Computed values

Crystal	Space group	Method	ΔHf [eV/atom]
ordered PdSn0.75Si0.25	Pm, monoclinic	r2SCAN	-0.5
NaAgSr2Cl6	R3	r²SCAN+rVV10	-2.3
AgSn3Sr4	Pmm2, orthorhombic	r2SCAN	-0.6
LaNiSi	P2_13, cubic	r2SCAN	-0.8
As4AuCu3Sr2	P-4m2, tetragonal	r2SCAN	-0.6
GeOsTi	Ima2, orthorhombic	r2SCAN	-0.6
AuPt5Y2	Pbam, orthorhombic	r2SCAN	-1.0
Hf4IrNi3	Pm, monoclinic	r2SCAN	-0.6
RhPt2Zn	P4/mmm	r2SCAN	-0.3
C10H7NS	P-1, triclinic	r²SCAN+rVV10	0.1
Y2Ir4ZnSi3	P-4m2	r2SCAN	-1.0
NbPt3Si4Y2	P-4m2, tetragonal	r2SCAN	-1.0
ordered Mg0.5Cd0.5S	P1, triclinic	r2SCAN	-1.2
Ho2Ni12P7	P-6, hexagonal	r2SCAN	-0.8
Hf2MoZn	P4/mmm, tetragonal	r2SCAN	-0.2
Co4Cs7Se8	C2/c, monoclinic	r²SCAN+rVV10	-1.0
Cu5Pd4	Immm, orthorhombic	r2SCAN	-0.1
Cu2GdO4Tm	P-3m1, trigonal	r2SCAN	-2.6
scheelite-type LaMo2NaO8	I-4, tetragonal	r2SCAN	-2.6
NbO3Sr	Imma, orthorhombic	r2SCAN	-3.1
Bi3Cl4EuO4	Pmm2, orthorhombic	r²SCAN+rVV10	-1.9
AgPd8Sb2	Immm, orthorhombic	r2SCAN	-0.3
Cl6PdZn	P-31c, trigonal	r²SCAN+rVV10	-0.9
IO6SrZn	P312, trigonal	r2SCAN	-1.3